First-principles data

Compound, Symmetry, System, Functional, Remark, Result, expt.
Hf₂CoCuGe₂(112̄0), P3m1, 6.1 Å film, GGA-PBEsol, -, surface energy 2.22 J/m2, -
Pt3Si, Pnma, "(001) surface, 11.0 Å film", HSE, -, work function 5.00 eV, -
Sc₅Pd₂Au, I4/mcm, "Sc_Au (q = 0) defect, 32-atom cell, from the pure elements", PET-OMat-S (machine-learned potential), -, defect formation energy 2.23 eV, -
TiIr₄Zn₂Ga, P4/mmm, "V_Ga (q = 0) defect, 32-atom cell", r²SCAN, -, density of states within about 0.4 eV of the Fermi level 0.339 states/eV per atom, -
MgNbOsGa, F4̄3m, "Nb_Mg (q = 0) defect, 32-atom cell", r²SCAN, -, mean outward shift of the defect site's first shell of neighbours 0.004 Å; largest shift of a host atom 0.018 Å, -
SrCa₅Ag₆, P2/m, "Sr_Ca (q = 0) defect (site 2 of 3), 24-atom cell", OFR2, -, density of states within about 0.4 eV of the Fermi level 0.681 states/eV per atom, -
GaGe₂Sb, I4̄2d, -, HSE, doubtful, calculated band gap 0.26 eV, -
MnCoGa, I4mm, -, HSE12, -, density of states within about 0.2 eV of the Fermi level 0.175 states/eV per atom; spin polarisation near the Fermi level 21.47 %; largest spin moment on one atom 3.853 μB, -
MgScCu₂(1 1 0), Fm3̄m, 4.5 Å film, optB88-vdW, -, work function 3.13 eV, -
CsGaP(1 0 0), Immm, 7.7 Å film, r2SCAN+D3(BJ)-ATM+SOC, -, electron affinity 2.82 eV, -
SiS (silicon monosulfide), Imma, -, HSE06+D3, -, lattice constant a 3.298 Å; lattice constant b 3.932 Å; lattice constant c 14.98 Å; density 2.057 g/cm³; mean distance to the nearest neighbour 2.143 Å; mean distance from Si to its 4 nearest neighbours 2.254 Å, SiS (phase not stated): density 1.85 g/cm³
HMnCl₃, P1̄, -, r²SCAN, not the ground state; doubtful: it includes the strain energy of another functional's geometry, energy of formation -1.18 eV/atom, -
PdIn, C2/m, -, HISS, -, density of states within about 0.2 eV of the Fermi level 0.289 states/eV per atom, -
Pd₆Sn₂Si, -, "(101̄0) slab, about 12 Å thick (on the ordered crystal's own axes)", r²SCAN, -, density of states within about 0.2 eV of the Fermi level 0.305 states/eV per atom, -
Mg2Zn3S4Te, Cm, "neutral Cu interstitial, 30-atom cell", r²SCAN, "doubtful: the moment doesn't fit the electron count, so bands are partly filled on this k-mesh", net spin moment of the cell 0.875 μB; largest spin moment on one atom 0.066 μB, -
TiRu₄Ge₃, I4/mmm, -, HSE, -, density of states within about 0.2 eV of the Fermi level 0.118 states/eV per atom, -